Simulation summary

dimer-reconstructed Si(100)-(2×1) surface with each dimer atom capped by one H, etch step (*Si)2(*SiH)SiH + HBr(g) → (*Si)(*SiH)SiHBr + *SiH (HBr breaking the Si-Si back bond), 1.18 nm² cell by RPBE//r2SCAN+rVV10 (remark: not checked against measurements) -> reactant adsorption energy before reaction (negative means binding) 0.14 eV, ΔE_rxn (separated reactants → product) 0.22 eV
hydroxylated α-cristobalite SiO2(101) surface with a single-silanol density of 4.9 OH/nm², etch step (*O)3Si(OH) + HBr(g) → (*O)3SiBr + H2O(g) (HBr replacing OH), 1.63 nm² cell by r2SCAN+rVV10 (remark: not checked against measurements) -> reactant adsorption energy before reaction (negative means binding) -0.40 eV, energy change of reaction, separated reactants to products after desorption 0.37 eV, most favorable ΔEr among the sites examined, with reactants and products both at infinite separation 0.26 eV, ΔE from separated reactants to adsorbed products, prior to desorption -0.24 eV, product desorption energy 0.61 eV